First-principles data

PbZn4Se3Te2 [R3m] by PBEsol+D3 (remark: doubtful: it includes the strain energy of another functional's geometry) -> formation energy from the elements -0.32 eV/atom
chalcopyrite MgSiN2 [I-42d] by DFT (r2SCAN) -> formation energy from the elements -1.39 eV/atom
Sn2Sb2STe4 [P-3m1] by LAK (remark: doubtful: it includes the strain energy of another functional's geometry) -> formation energy from the elements -0.10 eV/atom
Lu4Se3O4 [Amm2] by OFR2 -> formation energy from the elements -2.88 eV/atom
Mg3Sc2Os [P4/mmm] by DFT-PBEsol -> formation energy from the elements -0.22 eV/atom
Mn2Co4Al3In3 [I4/mmm] by DFT (LDA) (remark: doubtful: it includes the strain energy of another functional's geometry) -> formation energy from the elements -0.05 eV/atom
WVS3Se [P3m1] by optB88-vdW (remark: doubtful: it includes the strain energy of another functional's geometry) -> formation energy from the elements -0.96 eV/atom
MgSiO3 [P21/m] by r2SCAN+D3(BJ) -> formation energy from the elements -3.04 eV/atom; vs observed: MgSiO3 (enstatite, Pbca): formation enthalpy = -1550 kJ/mol (298 K)